- monoclinic HfO$_2$ (P2$_1$/c), Si on the Hf site, -1 charge state, S = 1/2, symmetry close to C1: PBEsol on HSE06 geometries net spin on all the Hf atoms 0.07 electrons, net spin on all the O atoms 0.37 electrons, net spin on all the Si atoms 0.56 electrons
- HfO$_4$Zr (Pc), Zr vacancy, polar orthorhombic phase, alternating Hf/Zr (001) layers, charge state -1, S = 1/2, approximately C1 symmetry: PBEsol on HSE06 geometries (remark: the state is in doubt) net spin on all the Hf atoms 0.00 electrons, net spin on all the O atoms 0.99 electrons, net spin on all the Zr atoms 0.01 electrons